Calculated properties

Crystal; Case; Theory; Remark; a_iso(²⁷Al) [MHz]; ²⁷Al dipolar hyperfine coupling b (A_∥ = a_iso + 2b) [MHz]
2H-AlN; O–Li defect pair (O_N–Li_Al), charge 0, spin 1/2, about Cs symmetry, nucleus: Al with 4 N at 1.87 to 1.91 Å, 1.89 Å from the atom with the most spin, mean of 2 alike; PBEsol on HSE06 geometries; the isotropic part lacks core polarization; -18.9; 0.63
corundum (Al2O3); Y–Ga defect pair (Y_Al–Ga_Al), charge -1, spin 1/2, about C1 symmetry, nucleus: Al with 6 O at 1.70 to 2.05 Å, 3.82 Å from the atom with the most spin; r2SCAN on HSE06 geometries; "this charge is never the stable one; the isotropic part lacks core polarization"; 25.9; 1.40